Relaxed structures from a DFT study of Mg on B's site beside a vacancy of N in free-standing monolayer h-BN

They can include metastable forms and reference structures, such as a clean host or a free molecule. Learned potentials proposed many of the starting structures, and made any amorphous part.

A slab (B80MgN80, charge +2), relaxed in HSE06:
161
Lattice="22.4557 0 0 -11.2278 19.4472 0 0 0 16" pbc="T T F"
B -2.499 8.653 7.249
N -2.496 10.092 7.236
N 0 10.094 7.238
B -3.745 10.81 7.249
B -1.248 10.813 7.231
B 1.248 10.813 7.249
N -3.745 12.249 7.249
N -1.249 12.254 7.229
N 1.249 12.254 7.247
B -2.499 12.971 7.237
B 0 12.976 7.235
N -2.5 14.413 7.242
N 0 14.414 7.238
B -1.247 15.134 7.24
B 7.476 0.004 7.32
B 9.979 0.003 7.295
B 12.478 0.003 7.293
B 14.981 0.004 7.319
N 7.463 1.442 7.347
N 9.974 1.442 7.32
N 12.482 1.442 7.314
N 14.994 1.442 7.333
B 8.72 2.158 7.341
B 11.228 2.16 7.326
B 13.736 2.158 7.327
N 11.228 3.598 7.345
N 13.733 3.598 7.337
N 16.237 3.597 7.348
B 12.478 4.315 7.345
B 14.981 4.318 7.337
B 17.48 4.318 7.347
N -2.489 5.77 7.314
N 0 5.789 7.326
N 2.49 5.77 7.338
N 14.978 5.756 7.331
N 17.475 5.757 7.314
B -3.742 6.49 7.294
B -1.251 6.505 7.295
B 1.252 6.505 7.308
B 3.742 6.49 7.332
B 13.727 6.474 7.343
B 16.222 6.477 7.313
N -3.741 7.926 7.266
N -1.249 7.937 7.256
N 1.249 7.937 7.271
N 3.741 7.926 7.31
N 13.725 7.915 7.346
N 16.221 7.918 7.301
B -4.99 8.643 7.276
B 4.99 8.643 7.33
B 14.972 8.638 7.324
B 0 8.659 7.251
B 2.499 8.653 7.281
N -4.991 10.084 7.269
N 2.497 10.092 7.271
N 4.99 10.083 7.326
N 14.971 10.077 7.331
B 3.745 10.81 7.296
B 16.216 10.799 7.302
N -6.239 12.241 7.314
N 3.745 12.249 7.296
B -4.992 12.964 7.283
B 2.499 12.971 7.268
B 4.992 12.963 7.333
N -4.996 14.407 7.292
N 2.5 14.413 7.269
N 4.996 14.407 7.336
B -3.747 15.132 7.266
B 1.248 15.133 7.252
B 3.747 15.132 7.299
N -3.75 16.572 7.274
N -1.25 16.573 7.251
N 1.25 16.573 7.26
N 3.751 16.572 7.298
B -4.995 17.291 7.316
B -2.5 17.292 7.268
B 0 17.294 7.261
B 2.501 17.291 7.28
B 4.995 17.291 7.337
N -5.002 18.732 7.328
N -2.502 18.732 7.291
N 0 18.732 7.279
N 2.503 18.732 7.294
N 5.003 18.731 7.335
B 4.978 0 7.39
B 17.479 0 7.392
N 4.943 1.442 7.413
N 17.514 1.442 7.402
B 6.212 2.159 7.377
B 16.245 2.159 7.358
N 3.715 3.596 7.416
N 6.22 3.597 7.38
N 8.724 3.597 7.36
N 18.741 3.596 7.392
B -2.492 4.339 7.381
B 2.493 4.339 7.399
B 4.977 4.318 7.381
B 7.476 4.318 7.37
B 9.979 4.315 7.358
B 0 4.376 7.411
N 4.981 5.757 7.357
N 7.478 5.756 7.373
N 9.978 5.755 7.371
N 12.478 5.755 7.354
B 6.234 6.477 7.361
B 8.729 6.474 7.376
B 11.228 6.475 7.368
N 6.235 7.918 7.356
N 8.731 7.915 7.384
N 11.228 7.914 7.38
B 7.484 8.638 7.374
B 9.981 8.632 7.392
B 12.475 8.633 7.372
N 7.485 10.077 7.383
N 9.98 10.074 7.413
N 12.476 10.074 7.392
B 6.24 10.798 7.358
B 8.732 10.793 7.414
B 11.228 10.794 7.424
B 13.724 10.793 7.376
N 6.238 12.24 7.369
N 8.734 12.236 7.445
N 13.722 12.236 7.408
B 7.485 12.956 7.422
B 14.971 12.956 7.375
N -7.485 14.395 7.409
B -6.244 15.119 7.354
B 6.243 15.118 7.394
N -6.247 16.566 7.37
N 6.247 16.566 7.4
B 3.687 2.161 7.468
B 18.769 2.161 7.454
N -1.227 3.624 7.455
N 1.227 3.624 7.461
N 11.228 12.233 7.47
B 9.983 12.951 7.496
B 12.473 12.951 7.477
N 7.485 14.394 7.45
B 8.729 15.103 7.549
B 13.727 15.103 7.522
B -7.489 17.279 7.481
B 7.49 17.279 7.501
N -7.49 18.727 7.465
N 7.491 18.727 7.474
N 2.389 1.44 7.601
N 20.067 1.441 7.596
B -1.167 2.224 7.591
B 1.166 2.224 7.593
N 9.982 14.392 7.581
N 12.475 14.392 7.564
N -8.729 16.541 7.591
N 8.729 16.542 7.611
B 11.229 15.118 7.656
B -8.735 19.411 7.688
B 8.737 19.412 7.69
N 11.229 16.55 7.817
B -9.961 17.257 7.835
B 9.963 17.258 7.842
N -9.856 18.655 8.092
N 9.859 18.657 8.093
Mg 0.003 0.383 8.771

A slab (B80MgN80, charge -1, net moment 1 μB), relaxed in r2SCAN+rVV10:
161
Lattice="22.4948 0 0 -11.2474 19.4811 0 0 0 16" pbc="T T F"
N 0 14.439 7.147
B 1.253 15.159 7.145
N -1.253 16.601 7.139
N 1.254 16.601 7.138
B 0 17.321 7.139
B 9.99 0 7.169
B 12.505 0 7.178
B 15.02 -0.001 7.22
N 7.465 1.442 7.222
N 9.988 1.443 7.198
N 12.508 1.443 7.212
B 8.724 2.157 7.223
B 11.248 2.158 7.222
B 2.501 8.67 7.25
N 0 10.117 7.23
N 2.501 10.113 7.22
B -1.251 10.835 7.231
B 1.252 10.834 7.207
B 3.753 10.829 7.224
N -1.25 12.276 7.197
N 1.251 12.276 7.178
N 3.752 12.271 7.207
B -2.503 12.995 7.209
B 0 12.997 7.171
B 2.504 12.995 7.179
B 5.005 12.991 7.245
N -2.503 14.436 7.18
N 2.503 14.437 7.161
N 5.004 14.431 7.24
B -3.758 15.156 7.208
B -1.253 15.159 7.152
B 3.759 15.157 7.191
N -3.758 16.598 7.185
N 3.759 16.599 7.183
B -5.018 17.317 7.234
B -2.51 17.32 7.157
B 2.51 17.32 7.161
B 5.018 17.318 7.24
N -5.018 18.76 7.218
N -2.51 18.763 7.163
N 0 18.764 7.153
N 2.511 18.763 7.176
N 5.018 18.761 7.238
B -3.772 19.479 7.196
N 4.931 1.44 7.316
N 15.03 1.442 7.258
B 6.192 2.152 7.272
B 13.771 2.157 7.253
B 16.303 2.153 7.317
N 6.219 3.599 7.282
N 8.733 3.601 7.253
N 11.248 3.601 7.26
N 13.762 3.601 7.293
N 16.276 3.599 7.343
B 4.961 4.312 7.307
B 7.475 4.316 7.272
B 9.99 4.318 7.271
B 12.505 4.318 7.293
B 15.02 4.316 7.329
N 2.487 5.78 7.32
N 4.982 5.763 7.291
N 7.486 5.762 7.286
N 9.994 5.762 7.303
N 12.502 5.762 7.329
B -1.249 6.518 7.344
B 1.25 6.517 7.315
B 3.736 6.492 7.29
B 6.234 6.483 7.285
B 8.74 6.482 7.304
B 11.248 6.482 7.332
N -3.744 7.94 7.336
N 3.745 7.94 7.262
N 6.243 7.93 7.283
N 8.745 7.927 7.327
N -1.25 7.959 7.302
N 1.251 7.959 7.272
B -4.994 8.657 7.343
B -2.5 8.67 7.303
B 0 8.675 7.267
B 4.996 8.657 7.264
B 7.494 8.651 7.311
N -4.997 10.101 7.326
N -2.5 10.113 7.269
N 4.999 10.101 7.253
N 7.498 10.095 7.327
B -3.751 10.829 7.283
B 6.25 10.822 7.291
N -6.249 12.262 7.348
N -3.751 12.271 7.255
N 6.251 12.263 7.296
B -5.004 12.99 7.289
N -5.003 14.43 7.267
B -6.258 15.152 7.336
B 6.259 15.152 7.319
N -6.257 16.59 7.32
N 6.258 16.591 7.32
B -6.285 19.474 7.297
B 6.285 19.474 7.323
N 17.564 1.441 7.356
B 3.637 2.142 7.39
B 18.858 2.142 7.429
N 1.214 3.633 7.433
N 3.706 3.596 7.351
N 18.79 3.596 7.406
B -2.466 4.328 7.415
B 2.467 4.327 7.37
B 17.534 4.312 7.373
B 0 4.383 7.41
N -2.486 5.781 7.373
N 0.001 5.817 7.352
N 15.009 5.762 7.352
N 17.514 5.763 7.369
B -3.736 6.493 7.361
B 13.756 6.482 7.354
B 16.262 6.483 7.363
N 11.248 7.926 7.368
N 13.751 7.926 7.379
N 16.253 7.929 7.364
B 9.996 8.65 7.367
B 12.499 8.65 7.394
B 15.001 8.651 7.379
N 9.997 10.092 7.409
N 12.498 10.091 7.433
N 14.998 10.094 7.39
B -6.249 10.821 7.355
B 8.749 10.82 7.389
B 13.747 10.82 7.43
N 8.75 12.26 7.432
B 7.502 12.986 7.376
B 14.994 12.985 7.413
N -7.499 14.421 7.423
N 7.5 14.422 7.402
N -7.507 18.753 7.406
N 7.508 18.753 7.424
N 2.359 1.432 7.515
N 20.137 1.431 7.539
B -1.045 2.188 7.546
B 1.047 2.188 7.53
N -1.213 3.633 7.456
B 11.248 10.819 7.456
N 11.247 12.257 7.525
N 13.746 12.259 7.465
B 10 12.991 7.53
B 12.495 12.99 7.544
B -7.516 17.311 7.453
B 7.516 17.312 7.46
N 9.999 14.424 7.629
N 12.496 14.424 7.636
B 8.75 15.149 7.55
B 13.745 15.149 7.56
N -8.742 16.574 7.621
N 8.742 16.574 7.624
B 11.247 15.17 7.748
B -8.772 19.439 7.703
B 8.773 19.438 7.722
N 11.248 16.589 7.963
B -9.966 17.327 7.953
B 9.967 17.325 7.959
N -9.848 18.706 8.192
N 9.849 18.703 8.207
Mg 0.003 0.393 8.862

A slab (B80MgN80, charge -1, net moment 1 μB), relaxed in HSE06:
161
Lattice="22.4557 0 0 -11.2278 19.4472 0 0 0 16" pbc="T T F"
B 9.972 0.001 7.148
N 1.249 12.256 7.148
B 0 12.975 7.145
N 0 14.415 7.118
N 2.499 14.413 7.135
B -1.252 15.133 7.128
B 1.251 15.134 7.117
N -1.252 16.573 7.113
N 1.251 16.574 7.113
B -2.507 17.291 7.138
B 0 17.292 7.114
B 2.506 17.292 7.147
N -2.507 18.731 7.141
N 0 18.732 7.131
B 7.46 -0.002 7.18
B 12.483 0.001 7.165
B 14.994 -0.001 7.226
N 7.45 1.44 7.204
N 9.97 1.441 7.181
N 12.486 1.441 7.206
B 8.707 2.153 7.205
B 11.228 2.155 7.212
N 8.717 3.595 7.238
N 3.738 7.927 7.24
B 4.987 8.643 7.243
B 2.496 8.656 7.229
N 0 10.101 7.213
N 2.497 10.096 7.192
N 4.991 10.085 7.231
B -1.249 10.817 7.22
B 1.249 10.817 7.182
B 3.746 10.811 7.198
N -1.249 12.256 7.18
N 3.746 12.251 7.181
B -2.499 12.974 7.2
B 2.5 12.974 7.151
B 4.997 12.969 7.233
N -2.499 14.413 7.167
N 4.996 14.407 7.235
B -3.752 15.131 7.205
B 3.752 15.132 7.178
N -3.753 16.57 7.177
N 3.753 16.571 7.177
B -5.011 17.287 7.235
N -5.011 18.728 7.211
N 2.507 18.732 7.169
N 4.919 1.439 7.308
N 15.005 1.44 7.269
B 6.179 2.149 7.257
B 16.276 2.149 7.338
B 13.748 2.154 7.258
N 3.698 3.59 7.343
N 6.206 3.593 7.265
N 11.228 3.595 7.256
N 13.738 3.595 7.302
B 4.951 4.304 7.292
B 7.46 4.309 7.256
B 9.972 4.311 7.264
B 12.483 4.311 7.299
B 14.994 4.308 7.344
N 2.482 5.771 7.313
N 4.972 5.753 7.273
N 7.472 5.752 7.271
N 9.976 5.752 7.301
N 12.479 5.752 7.34
B 1.247 6.507 7.313
B 3.729 6.482 7.274
B 6.222 6.472 7.268
B 8.724 6.472 7.298
B 11.227 6.471 7.341
N -3.738 7.927 7.344
N -1.248 7.947 7.305
N 1.248 7.947 7.26
N 6.232 7.916 7.266
N 8.729 7.913 7.327
B 7.481 8.637 7.305
B -2.496 8.657 7.307
B 0 8.662 7.259
N -4.989 10.084 7.337
N -2.496 10.097 7.269
N 7.485 10.078 7.326
B -3.745 10.811 7.289
B 6.239 10.804 7.281
N 6.24 12.242 7.293
N -3.745 12.25 7.259
B -4.996 12.968 7.303
N -4.995 14.406 7.279
B 6.248 15.127 7.334
N -6.248 16.562 7.336
N 6.246 16.563 7.343
B 5.01 17.289 7.252
N 5.009 18.73 7.255
B -6.276 19.44 7.297
N 17.535 1.439 7.383
B 3.627 2.139 7.387
N 1.211 3.627 7.445
N 16.248 3.593 7.363
N 18.758 3.59 7.431
B -2.462 4.321 7.439
B 2.461 4.321 7.37
B 17.504 4.304 7.392
B 0 4.377 7.426
N -2.482 5.772 7.391
N 0 5.809 7.363
N 14.983 5.752 7.367
N 17.483 5.753 7.381
B -3.729 6.482 7.373
B -1.247 6.508 7.355
B 13.731 6.471 7.369
B 16.233 6.471 7.375
N 11.227 7.912 7.384
N 13.727 7.913 7.398
N 16.224 7.916 7.373
B -4.986 8.643 7.352
B 9.978 8.635 7.38
B 12.477 8.635 7.416
B 14.975 8.636 7.395
N 9.979 10.074 7.43
N 14.972 10.077 7.411
B -6.238 10.803 7.374
B 8.733 10.802 7.404
N -6.238 12.241 7.372
B 7.489 12.964 7.391
B 14.967 12.963 7.445
N 7.486 14.398 7.426
B -6.248 15.126 7.357
N -7.496 18.721 7.418
B 6.274 19.441 7.352
N 2.351 1.432 7.521
B 18.828 2.138 7.459
B 1.04 2.187 7.543
N -1.21 3.628 7.482
N 12.475 10.074 7.464
B 11.227 10.8 7.487
B 13.722 10.801 7.46
N 8.734 12.239 7.456
N 13.722 12.238 7.502
N -7.486 14.397 7.457
B -7.504 17.282 7.474
B 7.502 17.282 7.498
N 7.494 18.722 7.464
N 20.106 1.43 7.573
B -1.039 2.187 7.571
N 11.227 12.235 7.564
B 9.982 12.968 7.566
B 12.472 12.968 7.585
B 8.733 15.123 7.588
B 13.721 15.123 7.597
N 9.98 14.399 7.671
N 12.473 14.399 7.68
N -8.727 16.546 7.653
N 8.725 16.545 7.668
B -8.757 19.409 7.712
B 11.227 15.144 7.791
B 8.756 19.406 7.765
N 11.227 16.562 8.004
B -9.949 17.297 7.98
B 9.946 17.294 8.005
N -9.831 18.677 8.204
N 9.825 18.669 8.26
Mg 0.008 0.392 8.887

A slab (B80MgN80, charge -2), relaxed in r2SCAN+rVV10:
161
Lattice="22.4948 0 0 -11.2474 19.4811 0 0 0 16" pbc="T T F"
N 0 14.44 7.145
B -1.253 15.16 7.138
B 1.254 15.16 7.147
N -1.253 16.602 7.126
N 1.254 16.602 7.132
B -2.51 17.321 7.14
B 0 17.322 7.13
B 2.511 17.321 7.147
N -2.511 18.763 7.149
N 0 18.764 7.139
N 2.512 18.763 7.15
B 7.473 -0.001 7.181
B 9.99 0 7.156
B 12.506 0 7.155
B 15.023 -0.002 7.178
N 7.463 1.442 7.215
N 9.987 1.442 7.186
N 12.508 1.442 7.182
N 15.033 1.441 7.204
B 8.722 2.156 7.218
B 11.248 2.158 7.201
B 13.774 2.156 7.207
N 11.248 3.6 7.236
N 13.764 3.6 7.237
N -4.998 10.101 7.248
N -2.5 10.114 7.223
N 0 10.12 7.229
B -3.752 10.829 7.223
B -1.251 10.835 7.21
B 1.252 10.835 7.225
N -3.751 12.272 7.201
N -1.251 12.278 7.179
N 1.251 12.278 7.193
N 3.752 12.271 7.236
B -5.005 12.991 7.229
B -2.503 12.996 7.176
B 0 12.998 7.171
B 2.504 12.996 7.199
N -5.003 14.431 7.215
N -2.503 14.438 7.153
N 2.503 14.437 7.172
N 5.004 14.431 7.243
B -3.758 15.158 7.172
B 3.759 15.157 7.192
N -3.758 16.599 7.156
N 3.759 16.598 7.169
B -5.019 17.319 7.201
B 5.02 17.318 7.211
N -5.019 18.761 7.192
N 5.02 18.76 7.194
N 4.927 1.44 7.297
N 17.57 1.439 7.287
B 6.187 2.152 7.267
B 16.309 2.151 7.251
N 6.217 3.598 7.291
N 8.732 3.6 7.254
N 16.279 3.598 7.265
N 18.793 3.595 7.33
B 4.957 4.309 7.323
B 7.472 4.314 7.283
B 9.989 4.317 7.261
B 12.506 4.317 7.251
B 15.024 4.314 7.257
B 17.539 4.309 7.293
N -2.484 5.781 7.313
N 0 5.821 7.336
N 2.485 5.781 7.338
N 4.98 5.762 7.321
N 7.485 5.761 7.306
N 9.993 5.761 7.293
N 12.502 5.761 7.28
N 15.011 5.761 7.274
N 17.516 5.762 7.283
B -3.733 6.491 7.286
B -1.249 6.518 7.31
B 1.249 6.518 7.324
B 3.734 6.491 7.322
B 6.232 6.48 7.316
B 8.739 6.48 7.312
B 11.248 6.481 7.302
B 13.757 6.481 7.287
B 16.264 6.48 7.277
N -3.744 7.94 7.262
N 3.744 7.94 7.302
N 6.242 7.929 7.32
N 8.744 7.925 7.335
N 11.248 7.925 7.335
N 13.752 7.926 7.307
N 16.254 7.929 7.276
N -1.25 7.962 7.271
N 1.251 7.962 7.287
B 7.494 8.649 7.335
B 12.5 8.648 7.339
B 15.002 8.65 7.297
B -4.994 8.656 7.262
B -2.5 8.671 7.252
B 0 8.676 7.262
B 2.5 8.671 7.281
B 4.995 8.656 7.306
N 2.501 10.114 7.253
N 4.998 10.101 7.293
N 7.497 10.094 7.347
N 14.998 10.094 7.308
B -6.249 10.821 7.277
B 3.752 10.829 7.261
B 6.25 10.821 7.318
N -6.25 12.262 7.275
N 6.25 12.262 7.313
B 5.005 12.991 7.263
B 14.993 12.986 7.345
B -6.259 15.153 7.283
B 6.26 15.153 7.305
N -6.258 16.591 7.275
N 6.259 16.59 7.288
B -6.289 19.475 7.27
B 6.29 19.474 7.267
B 3.626 2.139 7.368
B 18.87 2.139 7.356
N -1.209 3.633 7.408
N 1.21 3.633 7.415
N 3.703 3.595 7.352
B -2.46 4.324 7.353
B 2.46 4.324 7.372
B 0 4.385 7.381
B 9.996 8.648 7.354
N 9.998 10.091 7.391
N 12.498 10.091 7.376
B 8.749 10.819 7.387
B 11.248 10.818 7.417
B 13.746 10.819 7.361
N 8.75 12.259 7.422
N 13.746 12.259 7.398
B 7.502 12.986 7.374
N -7.5 14.422 7.363
N 7.5 14.422 7.385
B -7.519 17.314 7.408
B 7.52 17.313 7.416
N -7.511 18.753 7.366
N 7.512 18.753 7.369
N 2.349 1.43 7.472
N 20.147 1.429 7.468
B -1.018 2.182 7.493
B 1.019 2.182 7.496
N 11.248 12.256 7.483
B 10.001 12.991 7.501
B 12.495 12.991 7.49
B 8.752 15.151 7.519
B 13.744 15.151 7.506
N 10 14.423 7.593
N 12.496 14.423 7.584
N -8.744 16.575 7.571
N 8.745 16.574 7.579
B 11.248 15.172 7.705
B -8.781 19.442 7.659
B 8.782 19.442 7.661
N 11.248 16.588 7.919
B -9.968 17.33 7.907
B 9.97 17.331 7.912
N -9.857 18.707 8.146
N 9.857 18.707 8.153
Mg 0.002 0.393 8.874

A slab (B80MgN80, charge -2, net moment 2 μB), relaxed in r2SCAN+rVV10:
161
Lattice="22.4948 0 0 -11.2474 19.4811 0 0 0 16" pbc="T T F"
N 0 14.439 7.148
N -1.253 16.601 7.146
N 1.253 16.601 7.148
B 7.476 -0.002 7.211
B 9.99 0 7.184
B 12.505 0 7.185
N 7.466 1.442 7.242
N 9.988 1.442 7.214
N 12.507 1.442 7.215
N 15.03 1.442 7.244
B 8.724 2.157 7.242
B 11.248 2.158 7.229
B 13.771 2.157 7.243
N -2.501 10.112 7.226
N 0 10.117 7.215
N 2.501 10.112 7.229
B -3.752 10.829 7.234
B -1.251 10.834 7.205
B 1.251 10.834 7.206
B 3.752 10.829 7.237
N -3.751 12.27 7.214
N -1.251 12.276 7.178
N 1.251 12.276 7.18
N 3.752 12.27 7.218
B -5.004 12.99 7.247
B -2.503 12.995 7.184
B 0 12.997 7.166
B 2.503 12.995 7.187
N -5.003 14.43 7.237
N -2.503 14.436 7.166
N 2.503 14.436 7.17
N 5.003 14.43 7.243
B -3.757 15.156 7.192
B -1.253 15.159 7.15
B 1.253 15.159 7.152
B 3.758 15.156 7.197
N -3.757 16.598 7.182
N 3.758 16.598 7.187
B -5.017 17.317 7.231
B -2.509 17.32 7.164
B 0 17.321 7.15
B 2.509 17.32 7.167
B 5.017 17.317 7.236
N -5.017 18.761 7.225
N -2.51 18.763 7.177
N 0 18.764 7.166
N 2.51 18.763 7.18
N 5.017 18.761 7.229
B 3.772 19.479 7.214
N 4.932 1.441 7.331
N 17.564 1.441 7.332
B 6.193 2.153 7.292
B 16.302 2.153 7.293
N 6.219 3.599 7.306
N 8.733 3.6 7.271
N 11.248 3.601 7.261
N 13.762 3.6 7.271
N 16.276 3.599 7.307
B 4.962 4.312 7.329
B 7.475 4.316 7.294
B 9.99 4.318 7.278
B 12.505 4.318 7.278
B 15.02 4.316 7.294
B 17.533 4.312 7.329
N -2.487 5.78 7.33
N 0 5.816 7.334
N 2.487 5.78 7.33
N 4.982 5.763 7.315
N 7.486 5.762 7.305
N 9.993 5.762 7.303
N 12.502 5.762 7.302
N 15.009 5.762 7.304
N 17.513 5.763 7.314
B -3.736 6.492 7.307
B -1.249 6.517 7.312
B 1.25 6.517 7.312
B 3.736 6.492 7.308
B 6.234 6.483 7.307
B 8.74 6.482 7.312
B 11.248 6.482 7.315
B 13.755 6.482 7.311
B 16.261 6.483 7.306
N -3.745 7.94 7.278
N 3.745 7.94 7.28
N 6.242 7.929 7.302
N 8.744 7.927 7.329
N 11.248 7.926 7.342
N 13.751 7.927 7.327
N 16.253 7.929 7.3
N -1.25 7.958 7.268
N 1.251 7.958 7.269
B -4.995 8.657 7.28
B -2.5 8.67 7.257
B 0 8.675 7.25
B 2.5 8.67 7.259
B 4.995 8.657 7.283
B 7.494 8.651 7.32
B 15.001 8.651 7.318
N -4.998 10.101 7.265
N 4.998 10.101 7.269
N 7.497 10.095 7.331
N 14.998 10.095 7.327
B -6.249 10.821 7.295
B 6.25 10.821 7.3
N -6.25 12.262 7.295
N 6.25 12.262 7.301
B 5.004 12.99 7.253
B -6.258 15.152 7.308
B 6.258 15.152 7.314
N -6.257 16.59 7.305
N 6.257 16.59 7.31
B -6.284 19.474 7.303
B 6.284 19.474 7.306
B 3.639 2.142 7.401
B 18.857 2.143 7.402
N -1.214 3.632 7.431
N 1.214 3.632 7.43
N 3.706 3.596 7.367
N 18.789 3.596 7.368
B -2.467 4.328 7.38
B 2.467 4.327 7.379
B 0 4.382 7.395
B 9.996 8.65 7.352
B 12.499 8.65 7.351
N 9.997 10.092 7.388
N 12.498 10.092 7.387
B 8.749 10.82 7.379
B 11.248 10.819 7.421
B 13.746 10.82 7.376
N 8.75 12.26 7.418
N 13.745 12.26 7.414
B 7.501 12.985 7.37
B 14.993 12.985 7.365
N -7.5 14.421 7.386
N 7.5 14.421 7.391
B -7.515 17.311 7.439
B 7.516 17.311 7.444
N -7.507 18.753 7.4
N 7.508 18.753 7.405
N 2.359 1.431 7.518
N 20.136 1.432 7.519
B -1.048 2.188 7.529
B 1.049 2.188 7.527
N 11.248 12.257 7.489
B 10 12.99 7.505
B 12.495 12.99 7.503
B 8.75 15.149 7.532
B 13.745 15.149 7.528
N 9.999 14.423 7.603
N 12.496 14.423 7.602
N -8.742 16.573 7.599
N 8.743 16.573 7.604
B 11.248 15.169 7.72
B -8.772 19.437 7.7
B 8.773 19.438 7.702
N 11.248 16.588 7.94
B -9.966 17.325 7.936
B 9.967 17.325 7.937
N -9.849 18.703 8.185
N 9.851 18.703 8.183
Mg 0.001 0.392 8.854

A slab (B80MgN80, charge -2), relaxed in HSE06:
161
Lattice="22.4557 0 0 -11.2278 19.4472 0 0 0 16" pbc="T T F"
N -1.249 12.257 7.124
N 1.249 12.257 7.129
B -2.499 12.974 7.133
B 0 12.976 7.117
B 2.499 12.974 7.141
N -2.499 14.414 7.122
N 0 14.416 7.103
N 2.499 14.413 7.127
B -1.251 15.135 7.11
B 1.251 15.134 7.111
N -1.251 16.574 7.112
N 1.251 16.574 7.112
B -2.506 17.292 7.136
B 0 17.293 7.119
B 2.506 17.292 7.135
N 0 18.733 7.139
B 7.46 0 7.19
B 9.972 0.001 7.161
B 12.484 0.001 7.158
B 14.995 -0.001 7.185
N 7.45 1.44 7.223
N 9.97 1.441 7.192
N 12.486 1.441 7.189
N 15.006 1.44 7.215
B 8.707 2.153 7.221
B 11.228 2.155 7.205
B 13.749 2.153 7.214
N 8.717 3.594 7.248
N 11.228 3.595 7.234
N 13.739 3.594 7.239
B 12.484 4.31 7.246
N -3.738 7.927 7.225
N -1.248 7.947 7.22
N 1.248 7.948 7.228
N 3.737 7.927 7.244
N 16.225 7.916 7.247
B -4.986 8.642 7.226
B 4.985 8.642 7.246
B -2.496 8.656 7.203
B 0 8.661 7.202
B 2.495 8.656 7.217
N -4.99 10.084 7.208
N -2.497 10.097 7.169
N 0 10.102 7.162
N 2.496 10.097 7.182
N 4.989 10.084 7.227
B -6.239 10.803 7.242
B -3.746 10.811 7.177
B -1.249 10.817 7.15
B 1.249 10.817 7.156
B 3.745 10.811 7.192
N -6.239 12.242 7.246
N -3.745 12.251 7.16
N 3.745 12.251 7.172
B -4.996 12.969 7.2
B 4.996 12.969 7.21
N -4.995 14.407 7.198
N 4.995 14.407 7.203
B -3.752 15.132 7.155
B 3.752 15.132 7.158
N -3.752 16.571 7.152
N 3.752 16.571 7.152
B -5.01 17.289 7.206
B 5.01 17.289 7.204
N -5.01 18.729 7.204
N -2.507 18.732 7.154
N 2.507 18.732 7.15
N 5.01 18.729 7.199
N 4.918 1.439 7.309
N 17.538 1.438 7.302
B 6.176 2.149 7.272
B 16.28 2.149 7.262
N 3.696 3.589 7.346
N 6.206 3.593 7.284
N 16.25 3.592 7.271
N 18.76 3.589 7.335
B -2.457 4.318 7.347
B 4.948 4.303 7.308
B 7.459 4.308 7.27
B 9.972 4.31 7.251
B 14.997 4.308 7.257
B 17.508 4.303 7.292
N -2.481 5.771 7.291
N 0 5.81 7.308
N 2.481 5.771 7.304
N 4.971 5.753 7.288
N 7.472 5.752 7.278
N 9.975 5.752 7.271
N 12.48 5.752 7.265
N 14.984 5.752 7.262
N 17.485 5.752 7.269
B -3.727 6.48 7.262
B -1.247 6.507 7.276
B 1.247 6.507 7.283
B 3.727 6.48 7.279
B 6.22 6.47 7.278
B 8.723 6.471 7.281
B 11.228 6.471 7.278
B 13.733 6.471 7.269
B 16.235 6.47 7.259
N 6.231 7.916 7.268
N 8.728 7.913 7.293
N 11.228 7.912 7.301
N 13.727 7.913 7.28
B 7.48 8.636 7.284
B 9.978 8.635 7.313
B 12.477 8.635 7.307
B 14.976 8.636 7.267
N 7.484 10.078 7.291
N 9.98 10.075 7.347
N 12.476 10.075 7.341
N 14.971 10.078 7.276
B 6.238 10.803 7.258
B 8.733 10.802 7.339
B 13.722 10.802 7.329
N 6.239 12.242 7.258
B 7.489 12.964 7.331
B 14.967 12.965 7.323
B -6.248 15.128 7.276
B 6.248 15.128 7.279
N -6.247 16.563 7.28
N 6.247 16.563 7.279
B -6.277 19.442 7.285
B 6.277 19.441 7.28
B 3.62 2.136 7.376
B 18.836 2.136 7.369
N -1.208 3.626 7.406
N 1.208 3.626 7.411
B 2.457 4.318 7.357
B 0 4.377 7.37
B 11.228 10.801 7.379
N 8.734 12.239 7.379
N 11.228 12.236 7.45
N 13.721 12.239 7.371
N -7.487 14.398 7.352
N 7.487 14.398 7.356
B -7.505 17.284 7.419
B 7.505 17.284 7.417
N -7.497 18.722 7.383
N 7.497 18.722 7.381
N 2.344 1.429 7.486
N 20.112 1.429 7.484
B -1.022 2.181 7.503
B 1.022 2.181 7.505
B 9.983 12.969 7.469
B 12.473 12.969 7.465
B 8.735 15.125 7.501
B 13.72 15.125 7.499
N 9.982 14.399 7.572
N 12.474 14.399 7.569
N -8.728 16.546 7.576
N 8.728 16.546 7.576
B 11.228 15.145 7.692
B -8.765 19.409 7.673
B 8.764 19.408 7.675
N 11.227 16.559 7.916
B -9.951 17.298 7.911
B 9.95 17.298 7.914
N -9.838 18.673 8.158
N 9.834 18.672 8.165
Mg 0 0.381 8.897
